DFT results

Formula, System, Functional, Remark, Axial ⁹¹Zr hyperfine coupling b (A∥ = a + 2b) [MHz]
monoclinic ZrO₂, "titanium on the zirconium site, charge -1, spin 1/2, about C1 symmetry, nucleus: Zr with 7 O at 2.08 to 2.27 Å, 3.45 Å from the atom with the most spin", PBEsol on HSE06 geometries, hardly checked against measurements for such a metal; the isotropic part lacks core polarization, 0.31